PtSeTe(11-20) slab (space group #156), 7.8 Å film
functional: DFT-PBE
D(E) averaged from about 0.2 eV below to about 0.2 eV above E_F: 0.703 states/eV per atom

TaNbW2S8 (space group #25), point defect Bi_{S} (next to 1 Ta and 2 W), 6.25% Bi
functional: PBE+D3(BJ)
D(E) averaged from about 0.4 eV below to about 0.4 eV above E_F: 0.384 states/eV per atom

Cd5STe4 (space group #160)
functional: SCAN
remark: doubtful: it includes the strain energy of another functional's geometry
formation energy: -0.5 eV/atom

LiBC5(010) slab (space group #38), 7.6 Å film
functional: PBEsol+D3(BJ)
remark: doubtful: it includes the strain energy of another functional's geometry
specific surface energy: 3.8 J/m^2

B19 WIr(001) slab, 19.4 Å film
functional: DFT-PBE
specific surface energy: 2.5 J/m^2

β-Si3N4 (space group P63/m), Al substituting for Si, 1 in 12
functional: DFT (LDA)
remark: doubtful: the moment doesn't fit the electron count, so bands are partly filled on this k-mesh
net spin magnetic moment per cell: 0.852 μ_B
maximum spin magnetic moment on a single atom: 0.214 μ_B

LiAsSe2 (space group C2/m), (110) surface, 5.4 Å film
functional: optB86b-vdW
ionization potential: 5.2 eV

Ta3Nb5N8 (space group #6), point defect Pb_{Nb} (site 5 of 5), 20% Pb
functional: DFT-PBE
D(E) averaged from about 0.4 eV below to about 0.4 eV above E_F: 0.265 states/eV per atom

ZrHf5N6 (space group #12)
functional: DFT-PBE
formation energy: -1.8 eV/atom

CuSnO2 (space group #99), point defect Li_{Cu}, 1 in 8
functional: PET-OMat-S (machine-learned potential)
remark: doubtful: it includes the strain energy of another functional's geometry
ΔE_sub: -2.2 eV

Cd2Zn2S3Se (space group Pmm2)
functional: DFT-PBE
volume: 24 Å³ per atom

K2TiF6 (space group P-3m1), neutral F interstitial, 27-atom cell
functional: DFT-HSE06
computed maximum bandgap in the neighbourhood of the Fermi energy: 4.274 eV
computed energy separation between the highest filled and lowest empty states: 1.961 eV
net spin magnetic moment per cell: 1 μ_B
maximum spin magnetic moment on a single atom: 0.467 μ_B

MgHgZn3S5 (space group Cm), neutral Zn vacancy (site 3 of 3), 30-atom cell, from the pure elements
functional: DFT-PBEsol
remark: doubtful: it includes the strain energy of another functional's geometry
formation energy E_f: 4.0 eV

elemental silicon(110) slab (space group #206), 14.1 Å film, hydrogen-capped
functional: DFT-PBE
distance between the slab's top and bottom atomic planes, not counting H: 13.88 Å
minimum interatomic distance excluding H atoms: 2.317 Å

ScAl2Ga3As6 (space group #157)
functional: PET-MAD-S 1.6 (machine-learned potential)
formation energy: -0.6 eV/atom

ScTaB2(100) slab (space group #31), 6.3 Å film
functional: DFT-PBE
WF: 3.2 eV